r2SCAN+rVV10 run on Ta₅VCN₅ (P3m1), v_Ta⁰ (site 2 of 5), 48-site supercell, all Δμ = 0 relative to the elemental phases finished: E_form = 4.00 eV
vdW-DF run on In₂Ga₅P₂As₅ (P1), Cd_In (next to 4 As), site fraction 1/4 (remark: doubtful: it includes the strain energy of another functional's geometry) finished: energy of substitution = 0.61 eV
vdW-DF3-opt1 run on ScZr3Sn2 (P-4m2), neutral Zr vacancy (8-fold site), 24-atom cell finished: density of states within about 0.4 eV of the Fermi energy = 0.961 states/eV per atom
EAM (force field) run on Ni₃Pt (P6₃/mmc) finished: incompressibility = 203 GPa
rMS-RPBEl run on Fe (Fm-3m), (111) surface, 5.9 Å film (remark: doubtful) finished: E_surf = 2.36 J/m^2; vs measured: Fe (Im-3m): mean surface energy 2.1 J/m² (generally measured just below the melting point)
PBEsol run on Pb6Se5S (P-62m) finished: incompressibility = 53 GPa
rev-vdW-DF2 run on TaGaOBr₂Cl₂ (P1) finished: mean Br NN distance = 2.553 angstrom
HSE12s run on LiAg₃Ru₂O₆ (C2/m), vanadium replacing Ru, site fraction 1/6 finished: total spin magnetic moment of the cell = 11 Bohr magnetons, highest spin moment of any atom = 1.421 Bohr magnetons
r2SCAN run on GeCr₂VSe₆ (R3) finished: lattice constant a = 6.463 angstrom, unit-cell edge length c = 17.23 angstrom
r2SCAN run on HfAgZn, (101̄0) thin film, around 13 Å in thickness, indices relative to the ordered structure's axes, outermost Ag exchanged for Au finished: electron work function = 4.19 eV
PBEsol run on rock-salt lead(II) selenide, Te_Pb, site fraction 1/16 (remark: doubtful) finished: energy of substitution = 1.64 eV
PBEsol run on hexagonal perovskite Ba₅Nb₄O₁₅, Pd_Nb (3-fold site), site fraction 1/4 finished: computed max. energy gap near E_F = 1.391 eV, computed energy of the lowest unoccupied state relative to the highest occupied state = 0.000 eV; vs measured: undoped Ba5Nb4O15 (layered perovskite, P-3m1): band gap 3.85 eV
HSE06 run on W₆Ag (112̄0) (R3̄), 11.9 Å thick film finished: density of states within about 0.2 eV of the Fermi energy = 0.565 states/eV per atom
PBE0 run on GaAl₆BN₈ (F4̄3m), Liᵢ⁰, 32 atoms per supercell finished: computed energy of the lowest unoccupied state relative to the highest occupied state = 0.000 eV
r2SCAN+D3(BJ) run on Ti₈Ta (110) (I4/mmm), 12.2 Å thick film finished: E_surf = 2.18 J/m^2
rSCAN run on NaGaGeS₄ (I4̄), Fe_Ge, site fraction 1/4 finished: total spin magnetic moment of the cell = 4 Bohr magnetons, highest spin moment of any atom = 3.157 Bohr magnetons
r2SCAN run on BaAu₂GaSi (P4/nmm), V_Si⁰, 30 atoms per supercell finished: density of states within about 0.4 eV of the Fermi energy = 0.417 states/eV per atom
SevenNet-l3i5 (machine-learned potential) run on Au₂Al (010) (Cmc2₁), 8.8 Å thick film finished: E_surf = 0.81 J/m^2
HSE06 run on SrMgPt₂Zn (I4̄m2) finished: density of states within about 0.4 eV of the Fermi energy = 0.285 states/eV per atom
r2SCAN run on YInS2 (R3m) finished: stiffness matrix element C44 = 11.66 GPa, VRH Poisson's ratio = 0.285, longitudinal acoustic velocity (polycrystalline average) = 3.833 km s⁻¹, S-wave velocity of the polycrystalline material = 2.102 km s⁻¹, θ_D from the mean sound velocity = 235.4 K
HSE06 run on SrNi4Ga2 (I4/mcm), (101) surface, 13.1 Å film finished: computed band-gap energy = 0.00 eV
PET-OMat-S (machine-learned potential) run on ScZr4In (Cmmm) finished: formation energy per atom = -0.17 eV atom⁻¹
optB88-vdW run on HfTaSe₂Te₂ (C2/m), atomically thin sheet, thickness of 2 layers (remark: doubtful) finished: density of states within about 0.2 eV of the Fermi energy = 0.505 states/eV per atom
TASK run on silver(I) nitrate (001) (P2₁2₁2), 20.4 Å thick film finished: electron affinity (EA) = 3.55 eV